TaNbCN in R3m by r2SCAN -> D(E) averaged from about 0.4 eV below to about 0.4 eV above EF 0.282 states/eV per atom
ordered W0.5Mo0.5Ru3 in P-6m2, no. 187 by rev-vdW-DF2 -> D(E) averaged from about 0.4 eV below to about 0.4 eV above EF 0.957 states/eV per atom
Al3NiCoIr in P4mm, no. 99, Ge incorporated on the Al sublattice (next to 6 Al, 4 Ir and 4 Ni), doped with 16.7% germanium by PBEsol -> D(E) averaged from about 0.4 eV below to about 0.4 eV above EF 0.422 states/eV per atom, spin polarisation of the electronic states near the Fermi level 1.28 %, total spin magnetic moment of the cell 0.988 μB, highest spin moment of any atom 0.468 μB
Tl2V3Sc3C2 in P-4m2, no. 115, Au incorporated on the Tl sublattice (next to 8 Sc and 4 V), doped with 25% gold by PBE -> D(E) averaged from about 0.4 eV below to about 0.4 eV above EF 0.630 states/eV per atom, spin polarisation of the electronic states near the Fermi level 9.07 %, total spin magnetic moment of the cell 6.341 μB, highest spin moment of any atom 1.032 μB